crystal, symmetry, system, functional, remark, result
yttrium rhodium aluminum germanide YRhAl4Ge2, R-3m, "(11-20)-oriented surface, d_slab = 10.2 Å", GGA-PBEsol, doubtful, density of states within about 0.2 eV of the Fermi level 0.339 states/eV per atom
Mg2LaPd, Cmcm, "(110) surface, 11.9 Å film", MVS, -, density of states within about 0.2 eV of the Fermi level 0.691 states/eV per atom
dysprosium titanium germanide DyTiGe, -, "film, in (001) orientation,, ~8 Å thick, outermost Dy replaced by Lu", r²SCAN, -, density of states within about 0.2 eV of the Fermi level 0.595 states/eV per atom
Mo2Rh2Pt5, C2/m, -, HSE12s, -, density of states within about 0.2 eV of the Fermi level 0.633 states/eV per atom
intermetallic Ru2PtCuAl2, P4/mmm, "(110)-oriented surface, d_slab = 4.3 Å", r²SCAN+rVV10+SOC, doubtful, density of states within about 0.2 eV of the Fermi level 0.754 states/eV per atom
intermetallic Ca2PtAu, P4/mmm, "(110)-oriented surface, d_slab = 7.4 Å", GGA-PBEsol, doubtful, density of states within about 0.2 eV of the Fermi level 0.341 states/eV per atom
titanium germanide TiGe, Cmcm, -, GAM, -, density of states within about 0.2 eV of the Fermi level 0.462 states/eV per atom; mean Fermi velocity 2.818 10⁵ m/s
barium strontium germanide Ba2SrGe6, Immm, -, GAM, -, density of states within about 0.2 eV of the Fermi level 0.306 states/eV per atom